Calculated properties

A C atom (in C4H13N2Zr; bonded to 3 H and N; C-N 1.44 Å) of the adsorbed product of the step O-Zr(NMe2)3* → O-ZrH(NMe2)2* + MeN=CH2 (earlier: Zr(NMe2)4 binds at O-H and loses NMe2 as HNMe2) on hydroxylated α-cristobalite SiO₂(101) (single silanols, 4.9 OH/nm²) (coverage 0.61 per nm²) was studied in r2SCAN ΔSCF on r2SCAN+rVV10 geometries (remark: not checked against measurements; the product may have lower forms), where its ΔEB(C 1s) referenced to the mean of 8 C atoms bonded to 3 H and N in gas-phase TDMAZ equals 0.55 eV, its initial-state part of the C 1s shift (relative to C bonded to 3 H and N in gaseous Zr(NMe2)4, a mean over 8 such atoms) equals 1.07 eV and its screening part of the C 1s XPS binding-energy shift relative to C bonded to 3 H and one N in gas-phase TDMAZ, averaged over 8 such atoms equals -0.52 eV. the dissociation of adsorbed (CH₃)₃CNH₂ into adsorbed CH₃C(CH₂)(CH₃)NH₂ and H on CH₂CHCHCH₂-precovered Mo(110) (1.8 CH₂CHCHCH₂ per nm²) (1.12 nm² cell) was studied in r2SCAN+rVV10//rev-vdW-DF2 (remark: the same calculation in rev-vdW-DF2 missed its lab check on clean surfaces' barriers; the layer has a lower arrangement that the search missed; any barrier to entering the layer is left out), where its apparent activation energy relative to the gas-phase reactant equals -0.66 eV. A Sr–Ti defect pair (Sr_Hf–Ti_Hf) in monoclinic hafnium(IV) oxide in #14 (charge -1, spin 1/2, about C1 symmetry, nucleus: Hf with 7 O at 1.98 to 2.31 Å, 2.2 Å from the atom with the most spin) was studied in r2SCAN on HSE06 geometries (remark: this charge is never the stable one; the isotropic part lacks core polarization), where its A_iso(¹⁷⁷Hf) equals -18.0 MHz and its dipolar ¹⁷⁷Hf hyperfine coupling constant T (A∥ = a_iso + 2T) equals 0.62 MHz. Within ωB97X-D3(BJ), the gas-phase oxidative addition RhH(PF3)3 + H2O → RhH2(OH)(PF3)3 (remark: a species has a lower, rearranged form) is found to have a ΔS of reaction at 1 bar and 298 K of -160.4 J/(mol K) and a change in zero-point energy on reaction of 5.5 kJ/mol. Within LAK on r2SCAN geometries, an O atom (bonded to 3 In and 1 Zn; 2.76 Å from the defect) at an O vacancy holding two H (charge +2; as one H on metal and a hydroxyl; the missing O was bonded to 3 In; nearest metals In at 2.1 Å, In at 2.1 Å, In at 2.2 Å, In at 3.0 Å and In at 3.5 Å) in a-In–Ga–Zn–O with cation ratio In:Ga:Zn = 4:1:1 (remark: such values missed their lab check; a learned potential made the glass; the structure isn't a minimum in HSE06) is found to have an electric quadrupole coupling constant C_Q of the O-17 nucleus of -0.76 MHz. GaP (F-43m) with Te on 1.56% of the P sites (3.9×10²⁰ cm⁻³) (periodic array of neutral dopants, at the undoped r2SCAN lattice, no spin-orbit coupling) was studied in TASK on r2SCAN geometries (remark: not checked against measurements), where its change in VBM energy due to doping, with the host atom cores as reference equals -0.014 eV, its spectral weight retained by the valence band edge equals 99 %, its Te character of the VBM equals 1.4 %, its energy shift of the bottom of the conduction band on doping, with the cores of the host atoms lined up equals -0.048 eV, its retained spectral weight at the conduction band minimum (CBM) equals 97 % and its CBM weight on Te equals 1.5 %. Ga-site Ru (Ru_Ga) in GaAlSb₂ in #115 (an ordered alloy) was studied in r2SCAN+rVV10 (remark: the spin is unsure), where its number of unpaired electrons in the +1 charge state equals 0.0, its number of unpaired electrons in the 0 charge state equals 1 and its μ_Ru in the PAW sphere at defect charge state q = 0 equals 0.58 μ_B. Within a mean-field microkinetic model on rev-vdW-DF2 (worse than guessing on published processes), thermal ALD of W on W(110) from Cp2WH2, then N₂O (doses: 10 Pa for 2 s then 100 Pa for 10 s, with 5 s purges) (remark: this model missed its lab check; the precursor already loosens a ligand as it lands; the model has no sink for the precursor's carbon, so any that stays limits growth; saturation is unsure, as dense layers rebuild the surface; no growth of W, with solid W17O47 favoured; that may be false, as this functional puts deposition too far uphill) is found to have a net areal density of W atoms added per cycle at 100 °C of 0.00 atoms/nm² and a net areal density of W atoms added per cycle at 200 °C of 0.00 atoms/nm². Within DFT (r2SCAN), ZnO in P63mc (wurtzite structure, under a constant hydrostatic pressure of 4 GPa, in tension along [0001], other stresses relaxed, stress and strain counted from the hydrostatic state) is found to have a lateral strain ε_lat parallel to [2-1-10] at 1% axial extension of -0.4 %, a lateral strain ε_lat parallel to [2-1-10] at 2.5% axial extension of -0.9 %, a lateral strain ε_lat parallel to [2-1-10] at 5% axial extension of -1.8 %, a lateral strain ε_lat parallel to [2-1-10] at 7.5% axial extension of -2.6 %, a lateral strain ε_lat parallel to [2-1-10] at 10% axial extension of -3.3 % and a lateral strain ε_lat parallel to [2-1-10] at 12.5% axial extension of -4.0 %. Within HSE06 (partly with r2SCAN force constants) + T-matrix and Boltzmann transport, interstitial Cr (Crᵢ) in diamond-cubic germanium (charge +1, 5 unpaired electrons, no free-carrier scattering, 1e20 defects/cm³) (remark: the same calculation in r2SCAN missed its lab check on dopants that give free carriers; leaves out scattering by the defect's spin or reorientation) is found to have a mode-averaged phonon-defect scattering rate at ν = 0.5 THz of 0.018 ns⁻¹, a mode-averaged phonon-defect scattering rate at ν = 1 THz of 0.41 ns⁻¹, a mode-averaged phonon-defect scattering rate at ν = 1.5 THz of 5.3 ns⁻¹, a mode-averaged phonon-defect scattering rate at ν = 2 THz of 65 ns⁻¹, a mode-averaged phonon-defect scattering rate at ν = 3 THz of 29 ns⁻¹ and a mode-averaged phonon-defect scattering rate at ν = 4 THz of 100 ns⁻¹. Within r2SCAN+rVV10, the reaction F(g) → F(surface) on F-saturated Si(111) (one F bonded to each top Si atom) after 3.5 F per nm² has been adsorbed (1.15 nm² cell) (remark: this method missed its lab check on metals; a rebuilt layer, which a real surface needn't reach) is found to have a mean reaction energy between zero coverage and this coverage of -4.69 eV. Within PBEsol ΔSCF on r2SCAN+rVV10 geometries, a C atom (in C8H20N2OTa; bonded to 2 H, N and C; one of 2 alike) of the adsorbed product of the step O-Ta(NtBu)(NEt2)2* + H2O → O-Ta(NtBu)(NEt2)(OH)* + HNEt2 (earlier: Ta(NtBu)(NEt2)3 binds at O-H and loses NEt2 as HNEt2) on amorphous InGaZnO4 with 6.9 OH per nm² (coverage 0.86 per nm²) (remark: not checked against measurements; one small patch, and a learned potential made the glass; the surface is metastable, as it has a lower form; the product may have lower forms) is found to have a core-level C 1s binding-energy shift (relative to C bonded to 2 H, N and C in gaseous Ta(NtBu)(NEt2)3, a mean over 6 such atoms) of -1.12 eV.